Calculated properties

Task: estimate the r²SCAN result for Ho₃DyLi₄S₈ (space group R-3m).
Answer: energy of formation -2.13 eV per atom

Task: estimate the r²SCAN+rVV10 result for AgLuBaSe₂S (space group Cmcm).
Answer: mean electron mass 0.57 electron masses

Q: What does r²SCAN give for Mg₂PuH₇ (space group P4₁2₁2)?
A: The mean Bader basin volume (Pu) is 18.8 Å³, the mean Bader basin volume (Mg) is 5.4 Å³ and the mean Bader basin volume (H) is 8.3 Å³.

Q: What does r²SCAN give for LaPdPtSi2 (space group P4/nmm)?
A: The shear modulus is 60.8 GPa, the Young's modulus is 160 GPa, the Poisson ratio is 0.31, the density is 9.00 g/cm³, the hydrostatic bulk modulus is 143 GPa and the universal anisotropy index is 0.38.

Task: estimate the r²SCAN result for BiYO₂F₂ (space group P-4m2).
Answer: bulk modulus 132 GPa

Task: estimate the r²SCAN+rVV10 result for Mo3Te4S2 (space group P3m1).
Answer: density 6.76 g/cm³

Q: What does r²SCAN+rVV10 give for NdOI (space group P4/nmm)?
A: The energy of formation is -2.99 eV per atom.

Q: What does r²SCAN give for LiIr3 (space group Imm2)?
A: The unscreened plasma energy of free electrons is 6.23 eV, the least unscreened plasma energy over polarisations is 4.78 eV, the plasmonic quality −ε1/ε2 at 633 nm is 0.14, the sunlight absorbed by an opaque piece is 31 %, the daylight through a 10 nm film is 11 % and the width of hyperbolic range is 0.00 eV.